First-principles data

When GeC2N4 (space group No. 224) is calculated with r2SCAN meta-GGA, the lowest optical phonon at the zone centre (negative if imaginary) is -151.8 cm⁻¹.

We ran DFT (PBEsol) on chalcopyrite cadmium silicon phosphide (+2.4% strain applied along the [110] axis) and found that its lowest optical phonon at the zone centre (negative if imaginary) is 64.01 cm⁻¹.

When CsRbLi2Br3Cl (space group No. 38) is calculated with WC (remark: doubtful: it includes the strain energy of another functional's geometry), the formation energy is -1.8 eV/atom.

When D019 Ni3In (-1.6% strain applied along the [1-100] axis) is calculated with r2SCAN meta-GGA (remark: without LO-TO splitting), the highest zone-center phonon frequency is 268 cm-1.

We ran r2SCAN meta-GGA on intermetallic RuNi2Ag (space group No. 166) and found that its density of states within about 0.2 eV of the Fermi level is 1.045 states/eV per atom and its mean Fermi velocity is 3.425 10⁵ m/s.

We ran r2SCAN+D3(BJ) on In4TeSeS2 (space group No. 8) and found that its volume is 30 Å³/atom.

We ran r2SCAN meta-GGA on potassium calcium bromide (space group No. 63) (biaxially strained by -2.25% in the (001) plane, cell otherwise fixed) and found that its energy relative to the unstrained cell is 5.184 meV/atom and its mean in-plane stress, positive in tension is -1.210 GPa.

We ran PET-OMat-S (machine-learned potential) on intermetallic ScNiCu (space group No. 63) and found that its formation energy is -0.4 eV/atom.

When In7AlN8 (space group P3m1) is calculated with HSE06 hybrid DFT, the calculated smallest direct gap is 0.939 eV.

We ran GW (G0W0@HSE06) on MgHg2ZnTe4 (space group P3m1) (on the lattice of CdHg2ZnTe4) and found that its calculated smallest direct gap is 0.988 eV.

We ran rVV10+SOC on Hf2WS3Te3 (space group P3m1) and found that its density of states within about 0.2 eV of the Fermi level is 0.355 states/eV per atom.

When magnesium antimonide (MgSb2) (space group No. 33) is calculated with DFT-LDA, the mean electron effective mass is 0.47 m_e.

We ran HSE06+BSE on SrAl2S2Se2 (space group No. 66) and found that its refractive index at 589 nm with excitons is 2.407.

When intermetallic HfNi5 (space group No. 65) is calculated with r2SCAN+SOC (remark: doubtful: the average over energy may be far from the value at the Fermi level itself, and can even change the other way), the density of states within about 0.2 eV of the Fermi level is 1.003 states/eV per atom.

We ran r2SCAN meta-GGA on ZnGa2SiN4 (space group No. 121) (in the ZnGa2GeN4 lattice) and found that its calculated smallest direct gap is 2.680 eV.

We ran evGW@r2SCAN on ordered Ge0.1Si0.9 (space group No. 44) (in the SnSi9 lattice) and found that its calculated band gap is 1.1 eV.